{"compound": "wurtzite gallium nitride", "space_group": "No. 186", "system": "nearest-neighbor Ca_Ga–Si_Ga pair, charge 0, atom: Ca with 4 N at 2.21 to 2.26 Å, part of the defect", "method": "DFT (r2SCAN)", "Bader charge of Ca (ground state) [e]": 1.43}
{"compound": "alpha-quartz germanium dioxide", "space_group": "No. 152", "system": "nearest-neighbor N_O–N_O pair, charge +1, C1 symmetry, local vibrational mode: the 4th highest of 5, in a phonon gap", "method": "DFT (r2SCAN)", "remark": "its lab check passed, but had no case like this", "harmonic wavenumber [cm-1]": 419, "harmonic wavenumber (¹⁵N in place of ¹⁴N at both of the defect's N) [cm-1]": 410, "harmonic wavenumber (¹⁸O in place of ¹⁶O at a nearby O) [cm-1]": 415}
{"compound": "Si–Si bond scission in SiH2F-SiH3 (Si cluster model) by aqueous F⁻ in the presence of NH4⁺", "system": "3 extra explicit H2O, [preassociated etchant] = 1 M, associative mechanism", "method": "ωB97M-V/SMD//B3LYP-D4", "remark": "this method missed its lab check; the change with temperature is unreliable", "Gibbs energy barrier at 80 °C (largest rise from the reactants or any minimum reached first) [kJ/mol]": 70.0, "log10 of the Eyring rate per bond in s⁻¹ (80 °C, 1 mol/L of preassociated etchant)": 2.5}
{"compound": "an N dangling bond (backed by three Ga) with Se in place of the N near the interface of SiO2 on the polar faces of GaN", "system": "1.1 Å into the GaN from interface 2, the N face, (000-1), of GaN against SiO2", "method": "HISS", "remark": "one site in one model; the same calculation in HSE06 missed its lab check", "transition level above valence band of GaN (+1/0) [eV]": 0.53}
{"compound": "interstitial O near the interface of non-crystalline Al2O3 on β-Ga2O3(-201)", "system": "4.2 Å into the β-Ga2O3 from interface 1, bonded to 2 O at charge +2, bonded to 3 Ga at charge -2, Fermi level at the VBM of β-Ga2O3, against O2 molecules", "method": "hybrid DFT (HSE06)", "remark": "one site in one model; not converged with the cell's size; not checked against measurements", "formation energy (charge -2) [eV]": 8.55}
{"compound": "vacuum-separated Hf0.5Zr0.5O2 (-111) slab containing 6 cation layers and constructed from the monoclinic structure (space group P21/c)", "system": "alternate hafnium and zirconium planes, bare faces, 1 barium in place of hafnium and 1 oxygen vacancy per 44 Å² cell, dopants in the second cation layer", "method": "one-shot HSE06 on r2SCAN+rVV10 orbitals and geometries", "remark": "the same calculation in r2SCAN+rVV10 missed its lab check", "segregation energy from the film's middle (negative if favorable) [eV per Ba]": -0.229}
{"compound": "individual indium atom adsorbed on TiN(111) with a full oxygen adlayer continuing the nitrogen sublattice", "method": "rev-vdW-DF2", "remark": "the same calculation in r2SCAN+rVV10 missed its lab check on barriers; an idealized termination", "hopping diffusion barrier in the easiest direction [eV]": 0.042}
{"compound": "Si3N4 on the polar faces of GaN", "system": "Si atom (bonded to 2 N at 1.76 to 1.77 Å and 2 Si at 2.41 to 2.48 Å; 1.8 Å from the defect's centre; 4.5 Å into the amorphous Si3N4 from the interface at the Ga face (0001) of GaN) at an N vacancy (charge -1; 5.1 Å into the amorphous Si3N4 from the interface at the Ga face (0001) of GaN) in a stack", "method": "r2SCAN ΔSCF on HSE06 geometries", "remark": "atoms' shifts narrowly missed their lab check; one small model of the interface; includes a wider rearrangement of the stack; atoms move off their sites; a lower structure may be missing; the frozen core made Si's shifts 12% too large in test molecules", "core-level Si 2p binding-energy shift (relative to the mean line inside the amorphous Si3N4 without the defect) [eV]": -1.96}